[RPBE//rev-vdW-DF2] Mo(C6H6)2* → Mo(C6H6)* + C6H6* on tetragonal MoSi2(112) (Si-terminated) with 19.4 Mo/nm² preadsorbed, cell cross-section 1.65 nm^2 (remark: the barrier may be far too high, as the path may not begin at the reactant's lowest pose; the surface itself rearranges; only an estimate, as no saddle converged): transition-state level on the energy profile, with the gas-phase reactant as zero = -1.79 eV
[r2SCAN+rVV10//rev-vdW-DF2] reaction Ti(C6H6)2* → Ti(cyclo[CCHCHCHCHCH])(C6H6)* + H* on Si-terminated C54-TiSi2(111) precovered with 8.8 Cl per nm², cell cross-section 1.82 nm^2 (remark: the same calculation in rev-vdW-DF2 missed its lab check on clean surfaces' barriers; the layer has a lower arrangement that the search missed; the barrier may be far too high, as the path may not begin at the reactant's lowest pose; the surface itself rearranges; the layer rearranges into a higher form than its reference, and a lower one may exist; may include a further rebuilding of the surface; any barrier to entering the layer is left out; only an estimate, as no saddle converged): transition-state level on the energy profile, with the gas-phase reactant as zero = -0.54 eV
[optB88-vdW//rev-vdW-DF2] SiH3Cl(ads) → SiH2Cl(ads) + H(ads) on Si-terminated NiSi2(111), CH2CHCH2-precovered at 5.2 nm⁻², cell cross-section 1.15 nm^2 (remark: the same calculation in rev-vdW-DF2 missed its lab check on clean surfaces' barriers; the layer has a lower arrangement that the search missed; the surface itself rearranges; the layer rearranges into a higher form than its reference, and a lower one may exist; the search may have missed a lower arrangement of the layer): transition-state level on the energy profile, with the gas-phase reactant as zero = 1.18 eV, change in apparent activation energy relative to the clean surface, both measured from the gas phase = 0.97 eV
[rev-vdW-DF2] *CH3CH2I → *CH3CHI + *H on Rh(111) predosed with fluorine to 9.9 atoms nm⁻², cell cross-section 1.01 nm^2 (remark: this method missed its lab check on clean surfaces' barriers; any barrier to entering the layer is left out): transition-state level on the energy profile, with the gas-phase reactant as zero = -0.88 eV